harmonic transition-state theory on r2SCAN+rVV10//rev-vdW-DF2 run on SiHF2* dissociation to SiHF* + F* at the (110) surface of tungsten (remark: the same calculation in rev-vdW-DF2 missed its lab check on barriers) finished: 200 °C forward rate constant, log10(k/s⁻¹) = 9.4, 300 °C forward rate constant, log10(k/s⁻¹) = 10.0, 400 °C forward rate constant, log10(k/s⁻¹) = 10.4, log10 of the reverse rate constant in s⁻¹ at 300 °C, per site at unit coverages = 8.1
rev-vdW-DF2 run on adsorbed NO on Ru(0001) (remark: this method missed its lab check) finished: E_ads (negative if bound) = -2.86 eV, formation energy relative to NH3(g), H2O(g) and H2(g) = 1.35 eV
r2SCAN+rVV10 run on previously adsorbate-free (110) face of rutile-structure TiO2 in which 2 bromine atoms take the place of each of 2.6 oxygen atoms per nm², 1.15 nm² supercell (remark: a rebuilt layer, which a real surface needn't reach; sensitive to the slab's thickness) finished: valence band maximum of the slab's upper half relative to vacuum = -7.45 eV, LUMO level of the upper half of the slab relative to vacuum = -5.86 eV
r2SCAN on HSE06 geometries run on C [Fd-3m], interstitial C, charge +1, spin 1/2, about D2 symmetry, nucleus: C with 4 C at 1.51 to 1.55 Å, 2.19 Å from the atom with the most spin, mean of 4 alike (remark: in a test radical the isotropic part was over 25% off the all-electron value) finished: isotropic ¹³C hyperfine coupling constant = 11.6 MHz, dipolar ¹³C hyperfine coupling constant T (A∥ = a_iso + 2T) = 0.75 MHz
DD-PBE0 on HSE06 geometries run on monoclinic ZrO2 [P21/c], Cu on Zr's site, charge +1, spin 1, about C1 symmetry, nucleus: Zr with 7 O at 2.04 to 2.36 Å, 2.36 Å from the atom with the most spin (remark: hardly checked against measurements for such a metal; a lower, rearranged state exists; the isotropic part is numerically unsure by about 3 MHz; the isotropic part lacks core polarization) finished: ⁹¹Zr isotropic hyperfine coupling constant = 8.79 MHz
r²SCAN run on am-InGaZnO4, Ga atom (bonded to 4 O; 2.77 Å from the defect) at interstitial H (charge +1; as a hydroxyl; nearest metals In at 2.5 Å, In at 2.7 Å, In at 2.7 Å, Ga at 2.7 Å and Ga at 2.8 Å) (remark: not checked against measurements; a learned potential made the glass; without the cell's charged background, about 0.2 eV higher per unit of positive charge; with the core hole its sign may differ) finished: initial-state Ga 1s binding energy relative to the average for gallium in the defect-free film = -0.12 eV, change in the atom's initial-state Ga 1s binding energy on introducing the defect = 0.10 eV
r2SCAN+rVV10 run on a-Si:H with 10 at.% H (H12Si108 model), reaction Si-H + H2O → Si-OH + H2 of one molecule with one Si-H bond, at one 1.5 Å bond picked as typical, with the attacked Si bonded to 2 H and 2 Si, and the leaving H to 1 Si, in the product (remark: a learned potential made the glass) finished: Si–O distance (attacked atom to the molecule's O) = 1.66 Å
r2SCAN+rVV10 run on amorphous HfO2 with 6.7 OH per nm², MoO2Cl2 adsorbed on a full inhibitor layer of trimethoxy(propyl)silane (bound by Si(nPr)(OMe)3 + H* → SiC5H13O2* + CH4O; 2.5 per nm²), less one molecule per cell,, 1.19 nm² cell (remark: one patch of a glass that a learned potential made) finished: shortest Cl–H distance between the molecule and the surface (Cl in the molecule, H in the surface) = 2.51 Å, shortest O–Hf distance between the molecule and the surface (O in the molecule, Hf in the surface) = 2.29 Å, shortest Mo–O distance between the molecule and the surface (Mo in the molecule, O in the surface) = 2.01 Å, precursor Mo height relative to the top of the undisturbed layer (highest heavy atom) = -2.4 Å, net molecular charge in the adsorbed state (Bader partitioning) = -0.24 e
ωB97M-V//ωB97X-D3(BJ) run on gaseous AlF3(C2H4), name: (ethylene)trifluoroaluminium (remark: not checked against measurements) finished: IP_vert = 12.39 eV, IP_ad (cation is a complex of weakly interacting fragments) = 10.53 eV, EA_ad (rearranged anion structure) = 1.35 eV, vertical electron detachment energy of the rearranged anion = 2.73 eV
rev-vdW-DF2 run on Hf(HBr)(NH2)Br adsorbed on Hf/N-terminated HfN(100) (remark: this method missed its lab check; the program warned about an electronic state) finished: E_form using solid Hf and HBr, NH3 and H2 gases as references = -3.85 eV
transition-state theory on optB88-vdW//r2SCAN+rVV10 run on NH2/NH-terminated amorphous Si3N4 (4.3 NH2/nm², 4.3 NH/nm²), reaction N-H* + MoO2Cl2 → N-MoO2Cl* + HCl at a full inhibitor layer of benzotriazole (bound by benzotriazole + NH2* → C6H4N3* + NH3; 3.4 per nm²), lateral cell area 1.16 nm², under 10 Pa of gas (remark: not checked against measurements; a higher saddle may lie on the way; an unconfirmed saddle; its edge-sharing tetrahedra may be unusually reactive; one patch of a glass that a learned potential made; other bonds change too; the by-product is still bonded; the slab has a lower form; with estimated vibrations) finished: log₁₀ of the net reaction rate per surface site (s⁻¹) at 250 °C, side reactions ignored = -8.8, log₁₀ of the net reaction rate per surface site (s⁻¹) at 400 °C, side reactions ignored = -7.0, log₁₀ of the net reaction rate per surface site (s⁻¹) at 550 °C, side reactions ignored = -5.8
LDA run on wurtzite Al0.67Sc0.33N with Hf on 6.25% of the cation sites and compensating vacancies on 2.08% of the cation sites, stress-free, one quasi-random Al28Sc16Hf3N48 cell, uniform polarization reversal through the layered hexagonal structure (remark: the same calculation in r2SCAN+rVV10 missed its lab check; real films switch at far lower fields) finished: intrinsic coercive field from the maximum slope of the switching path, forward = 6.1 MV/cm, backward intrinsic coercive field (maximum-slope estimate from the switching path) = 3.2 MV/cm
scalar-relativistic ωB97M-V run on an isolated pair of neutral F and Ir atoms, lowest electronic state found, relative to the separate atoms (remark: not checked against measurements) finished: pair potential V(r) at r = 0.5 Å = 1022.8 eV, pair potential V(r) at r = 0.6 Å = 551.0 eV, pair potential V(r) at r = 0.7 Å = 305.6 eV
PBEsol on HSE06 geometries run on 4H-silicon carbide [P6_3mc, no. 186], cobalt interstitial, 4H polytype, charge 0, spin 1/2, about Cs symmetry, nucleus: Co with 4 C at 1.94 to 2.03 Å and 6 Si at 2.20 to 2.32 Å, part of the defect and with the most spin (remark: this charge is never the stable one) finished: spin-up minus spin-down electron count in the atom's Voronoi cell = 0.553 electrons
r²SCAN run on a-In–Ga–Zn–O with cation ratio In:Ga:Zn = 1:1:4, In atom (bonded to 6 O; 3.97 Å from the defect) at interstitial H (charge -1; as a hydroxyl; nearest metals Ga at 2.5 Å, Zn at 2.7 Å, In at 2.8 Å, Ga at 3.4 Å and Zn at 3.6 Å) (remark: not checked against measurements; a learned potential made the glass; metals trap two of the electrons, and in HSE06 such forms are almost never as stable as charge +1; includes a lasting rearrangement of the glass; without the cell's charged background, about 0.2 eV higher per unit of positive charge; with the core hole its sign may differ) finished: initial-state In 1s binding energy relative to the average for indium in the defect-free film = -0.39 eV, change in the atom's initial-state In 1s binding energy on introducing the defect = -0.29 eV
r2SCAN+rVV10//PBE0-D3(BJ) run on gas-phase reaction W(CH3)6 → W(CH2)(CH3)4 + CH4 (remark: not checked against measurements; a species has a lower, rearranged form) finished: molar enthalpy of reaction at 298 K = -1.5 kJ mol⁻¹
ωB97M-V//ωB97X-D3(BJ) run on gas-phase dissociative electron attachment e⁻ + GaMe3(OMe2) → GaMe3⁻ + Me2O (remark: not checked against measurements) finished: thermochemical threshold at 0 K = 0.73 eV
scalar-relativistic Hartree-Fock run on B–Zn pair (neutral atoms, isolated), lowest state identified, atoms colliding head-on, vs. initial relative kinetic energy (remark: not checked against measurements) finished: distance of closest approach at 1 eV = 1.767 Å, distance of closest approach at 3 eV = 1.542 Å, distance of closest approach at 10 eV = 1.250 Å, distance of closest approach at 30 eV = 0.970 Å, distance of closest approach at 100 eV = 0.705 Å, distance of closest approach at 300 eV = 0.517 Å
PBEsol run on Hf0.5Zr0.5O2:Y (Pca2₁, 6.25% cation-site substitution, 1.56% of O sites vacant for charge balance), (001)-oriented film at 0% epitaxial strain, biaxial, one Hf15Zr15Y2O63 special quasirandom structure, uniform switching through the t-phase (remark: the same calculation in r2SCAN+rVV10 missed its lab check; real films switch at far lower fields) finished: intrinsic coercive field from the maximum slope of the switching path, forward = 10.7 MV/cm, backward intrinsic coercive field (maximum-slope estimate from the switching path) = 7.8 MV/cm
r2SCAN+rVV10 run on EtSH adsorbed on dried amorphous SiO2, with strained, exposed Si and 1.4 free OH per nm², not dissociated, surface concentration 0.69E14 cm-2 (remark: this method missed its lab check; one small patch, and a learned potential made the glass; the surface is metastable, as it has a lower form; at best metastable, as a reacted form is lower in r2SCAN+rVV10) finished: adsorption energy E_ads (negative = exothermic) = -1.02 eV
scalar-relativistic MP2 run on Cl–W pair (neutral atoms, isolated), lowest-energy electronic solution found, vs. two non-interacting atoms (remark: not checked against measurements) finished: pair potential V(r) at r = 0.4 Å = 3394.9 eV, pair potential V(r) at r = 0.45 Å = 2388.4 eV, pair potential V(r) at r = 0.5 Å = 1710.2 eV, pair potential V(r) at r = 0.6 Å = 937.2 eV, pair potential V(r) at r = 0.7 Å = 553.2 eV, pair potential V(r) at r = 0.8 Å = 337.5 eV
rev-vdW-DF2 run on (100) face of bare copper, ordered monolayer of the carboxylic acid C9H18O2 (R-COOH → RCOO* + ½ H2, R = octyl), molecules packed at 3.94 per nm², 1 to a cell (remark: this kind of calculation missed its lab check) finished: SAM thickness (uncoated surface's top atom to molecules' top atom, H atoms excluded) = 9.0 Å
B2GP-PLYP-D3(BJ)//ωB97X-D3(BJ) run on gaseous Al(vinyl)3, name: trivinylaluminium (remark: not checked against measurements; an electronic state is unsure) finished: IP_vert = 9.95 eV
ωB97M-V//ωB97X-D3(BJ) run on gas-phase dissociative ionization e⁻ + SnMe(OH)2 → Sn(OH)2 + CH3⁺ + 2 e⁻ (remark: not checked against measurements) finished: thermochemical threshold at 0 K = 10.52 eV